Computed values

* nonpolar o-phase (Pbcn) ZrO2 (010) film with 4 layers of metal ions and vacuum on both sides, pristine surface, indexed using lattice parameters 5.0, 5.6 and 5.2 Å: r2SCAN+rVV10 (remark: not checked against measurements; the Pbcn crystal isn't quite a minimum; it may have no barrier to the lower form; only metastable) tensile surface stress along the 5.03 Å in-plane lattice vector (compression negative) -0.19 N/m, τ_⊥ (surface stress normal to the 5.03 Å cell edge, tension positive) -5.69 N/m, magnitude of the surface shear stress along the 5.03 Å cell edge 0.00 N/m